GGA-PBE gives Fe2TiSb [Fm-3m] a magnetization M of 0.0 Bohr magnetons per atom.

PBE0 gives rubidium hexafluoroscandate [Fm$\bar{3}$m, No. 225] a magnetization M of 0.0 Bohr magnetons per atom.

r²SCAN+rVV10 gives NaNb$_3$Se$_6$ [P6$_3$22, No. 182] a magnetization M of 0.0 Bohr magnetons per atom.

r²SCAN predicts that Sr2MnOsO6 [P4/m] (remark: the magnetic order is undecided) has a magnetization M of 0.2 Bohr magnetons per atom.

GGA-PBE gives Ba$_2$HoBiO$_6$ [Fm$\bar{3}$m, No. 225] (remark: 4f moments left out) a magnetization M of 0.0 Bohr magnetons per atom.

GGA-PBE predicts that Ti$_3$As [Pm$\bar{3}$n, No. 223] has a magnetization M of 0.0 Bohr magnetons per atom.

GGA-PBE predicts that Li$_5$CuO$_2$(O$_2$)$_3$ [Amm2, No. 38] has a magnetization M of 0.0 Bohr magnetons per atom.

r²SCAN predicts that Na3AuO [Pm-3m] has a magnetization M of 0.0 Bohr magnetons per atom.

r²SCAN predicts that LiLuSi$_2$N$_4$ [Pc, No. 7] has a magnetization M of 0.0 Bohr magnetons per atom.

r²SCAN+U predicts that K$_2$V$_3$SbO$_{10}$ [Pna2$_1$, No. 33] (remark: the magnetic order is undecided) has a magnetization M of 0.0 Bohr magnetons per atom.

r²SCAN predicts that CaVSiO$_5$ [Cc, No. 9] has a magnetization M of 0.0 Bohr magnetons per atom.

r²SCAN gives La3HfSb2As3 [P63/mcm] a magnetization M of 0.0 Bohr magnetons per atom.